Calculated properties

reaction Mo(N(CH3)2)* → Mo* + N(CH3)2* on Mo(110) precovered with 10.7 O per nm², 1.12 nm² of surface per periodic cell; r²SCAN+rVV10//rev-vdW-DF2 (remark: this method puts whole depositions too far uphill; the layer rearranges into a higher form than its reference, and a lower one may exist; the layer has a lower arrangement that the search missed); reaction energy (each species adsorbed separately): 0.38 eV
bare Ru(0001), reaction NMe2* + H* → HNMe2 (ligand's removal by adsorbed hydrogen; following HNMe2 → NMe2* + H*), 1.01 nm² cell; RPBE//r²SCAN+rVV10 (remark: not checked against measurements); reaction energy (to the separated products): 0.36 eV; reaction energy (to the adsorbed products, before desorption): -0.05 eV; desorption energy of the gaseous product: 0.41 eV
the reaction CH3CH2CH2C* → CH3CH2CHC* + H* on Si-terminated C54-TiSi2(111); rev-vdW-DF2 (remark: not checked against measurements); reaction energy (each species adsorbed separately): 0.10 eV
otherwise H-covered Si(001)-2×1, with its top three layers of Ge, reaction Cl* + H* → HCl(g) (recombinative desorption) at the two atoms of one dimer (Ge-Cl and Ge-H), cell cross-section 2.36 nm² parallel to the surface; HSE06-D3(BJ)//r²SCAN+rVV10 (remark: not checked against measurements); reaction energy (to the separated products): 2.08 eV; reaction energy (to the adsorbed products, before desorption): 1.74 eV; desorption energy of the gaseous product: 0.34 eV
clean Co(0001) surface, reaction Hf(NMe2)4 → Hf(NMe2)3* + NMe2* (Hf(NMe2)4 = tetrakis(dimethylamido)hafnium) at a full inhibitor layer of acetic acid (bound by AcOH → C2H3O2* + ½ H2; 6.8 per nm²), less one molecule per cell,, cell footprint 1.47 nm²; optB88-vdW//r²SCAN+rVV10 (remark: not checked against measurements); reaction energy (from the separated reactants to the adsorbed products): -1.05 eV
amorphous Al2O3 with 7.2 OH per 100 Å² of surface, reaction [C5HF6O2]* + MoO2Cl2 → Cl* + [C5HF6O2]MoO2Cl at a full inhibitor layer of hexafluoroacetylacetone (enol) (bound by Hhfac + OH* → C5HO2F6* + H2O; 2.7 per nm²), less one molecule per cell,, cell footprint 1.11 nm²; rev-vdW-DF2//r²SCAN+rVV10 (remark: not checked against measurements; one patch of a glass that a learned potential made; the slab has a lower form); reaction energy (from the separated reactants to the separated products): 1.11 eV
amorphous SiO2 with 4.1 OH per 100 Å² of surface, reaction O-H* + RuO4 → O-RuO3(OH)* at a full inhibitor layer of 1,3-dimethylimidazol-2-ylidene (bound by IMe + H* → C5H9N2*; 0.7 per nm²), cell footprint 1.45 nm²; HSE06-D3(BJ)//r²SCAN+rVV10 (remark: not checked against measurements; its electronic state is in doubt; one patch of a glass that a learned potential made; the slab has a lower form); reaction energy (from the separated reactants to the adsorbed products): 0.54 eV
CH3C(C)C(CH)CH3* dissociation to CH3C(C)C(C)CH3* + H* over the Ru/Si-terminated CsCl-type RuSi(110) slab; r²SCAN+rVV10//rev-vdW-DF2 (remark: not checked against measurements); reaction energy (each species adsorbed separately): 0.04 eV
CH3C(O)CH2O(ads) → CH2C(O)CH2O(ads) + H(ads) on the Cu(111) surface; RPBE//rev-vdW-DF2 (remark: not checked against measurements); reaction energy (each species adsorbed separately): 0.96 eV
reaction C6H6* → cyclo[CCHCHCHCHCH]* + H* on N/Ti-terminated TiN(100); rev-vdW-DF2 (remark: not checked against measurements); reaction energy (each species adsorbed separately): 1.14 eV
a-Si2N2O (NH2: 1.7 nm⁻², OH: 3.4 nm⁻², NH: 3.4 nm⁻²), reaction N-H* + SiH3Cl → N-SiH3* + HCl, cell footprint 1.18 nm²; ωB97M-V//r²SCAN+rVV10 (remark: not checked against measurements; its edge-sharing tetrahedra may be unusually reactive; one patch of a glass that a learned potential made; the adsorbed by-product has given its proton to another atom; the slab has a lower form); reaction energy (from the separated reactants to the adsorbed products): -0.44 eV; desorption energy of the gaseous product: 0.77 eV
clean W(110) surface, reaction SiH2I2 → SiH2I* + I* at a full inhibitor layer of butanethiol (bound by BuSH → C4H9* + S* + ½ H2; 2.7 per nm²), less one molecule per cell,, cell footprint 1.48 nm²; r²SCAN+rVV10 (remark: not checked against measurements); reaction energy (from the separated reactants to the adsorbed products): -3.19 eV